First-principles data

The initial uptake of dicarbonyl(cyclopentadienyl)(ethyl)ruthenium after the inhibitor bis(dimethylamino)dimethylsilane (100 Pa; a full layer wherever it stays) on uncovered Cu(111) compared with a SiOCH surrogate, methylated amorphous SiO2 carrying 2.8 Si-bound CH3 and 1.4 OH per nm² (precursor at 10 Pa) was studied in transition-state theory on r2SCAN+rVV10 (no better than guessing on published processes) (remark: this method missed its lab check on sticking probabilities; first steps on ideal surfaces, not a film's selectivity; one patch of a glass that a learned potential made; the limits are for a further step that takes 1 s or no time; the slab may have a lower form; this approach missed its lab check on selectivity; uptake on Cu(111) may be too low), where its lower limit of log10 of the uptake rate on Cu(111) over that on SiOCH (150 °C) equals 17.2, its lower limit of log10 of the uptake rate on Cu(111) over that on SiOCH (250 °C) equals 10.8, its lower limit of log10 of the uptake rate on Cu(111) over that on SiOCH (350 °C) equals 8.4, its upper limit of log10 of the uptake rate on Cu(111) over that on SiOCH (150 °C) equals 21.8, its upper limit of log10 of the uptake rate on Cu(111) over that on SiOCH (250 °C) equals 17.7 and its upper limit of log10 of the uptake rate on Cu(111) over that on SiOCH (350 °C) equals 14.7.